Computed values

At the r²SCAN+rVV10 level, In$_{4}$Sn$_{3}$O$_{12}$ (001) [P-1] with an Ag (110) [Fm-3m] overlayer shows a smallest cross-interface atomic separation of 2.23 Å and an interfacial dipole shift of -0.894 eV.
According to r²SCAN+rVV10, Fm-3m Cu(100) on I-42m Ag2ZnSnS4(001) has a smallest cross-interface atomic separation of 2.24 Å and an interfacial dipole shift of 0.0519 eV.
At the r²SCAN+rVV10 level, P63/mmc C(0001) on P-4m2 AlInAs2(100) [zincblende (110)] shows a smallest cross-interface atomic separation of 3.56 Å and an interfacial dipole shift of -0.286 eV.
At the r²SCAN+rVV10 level, SiO$_{2}$ (110) [I-42d] with a BN (110) [F-43m] overlayer shows a smallest cross-interface atomic separation of 1.43 Å.